Compound, System, Functional, Remark, Result
Co on Si's site near the interface of pseudomorphic Si0.75Ge0.25 on Si(001), "depth 2.1 Å in Si0.75Ge0.25 from interface 1, 4 Si nearest neighbours", r²SCAN, one site in one model; one charge is only metastable, "E(-1/-2) − EV, with EV of Si0.75Ge0.25 0.63 eV"
B on Si's site near the interface of HfO2/SiO2 on Si0.75Ge0.25(001) strained to Si, "0.0 Å into the Si0.75Ge0.25 from interface 1, the upper (001) face of Si0.75Ge0.25 against SiO2", TASK, one site in one model; the same calculation in HSE06 missed its lab check, "E(0/-1) − EV, with EV of Si0.75Ge0.25 0.20 eV"